Relaxed structures from a DFT study of the gas-phase reaction Hf(N(CH3)2)3Cp + Si(NH2)4 → Hf(N(CH3)2)3(NH2) + Si(NH2)3(cyclo[CHCHCHCHCH]); second reactant: a molecular model of an amino group, surface modeled: silicon nitride

They can include metastable forms and fragments. Learned potentials proposed many of the starting structures.

A free molecule (6 C, 20 H, 1 Hf and 4 N atoms, singlet), relaxed in ωB97X-D3(BJ):
31
pbc="F F F"
Hf 0.336 -0.253 0.352
C 0.759 -2.132 -1.819
H 1.744 -2.559 -2.091
H 0.042 -2.395 -2.623
H 0.417 -2.667 -0.909
N 0.816 -0.704 -1.578
C 1.245 0.062 -2.724
H 0.559 -0.065 -3.586
H 1.274 1.134 -2.477
H 2.257 -0.235 -3.067
C -2.621 -1.043 -0.401
H -3.491 -0.357 -0.362
H -2.175 -0.96 -1.404
H -3.014 -2.074 -0.288
N -1.639 -0.725 0.615
C -2.168 -0.834 1.96
H -2.537 -1.856 2.183
H -1.387 -0.603 2.705
H -3.009 -0.132 2.132
C 1.932 2.193 0.542
H 2.36 2.617 1.472
H 2.588 1.352 0.242
H 2.014 2.965 -0.248
N 0.567 1.735 0.722
C -0.346 2.782 1.121
H -1.361 2.374 1.241
H -0.047 3.246 2.082
H -0.395 3.594 0.368
N 1.526 -1.297 1.69
H 1.852 -2.251 1.604
H 1.904 -0.915 2.547
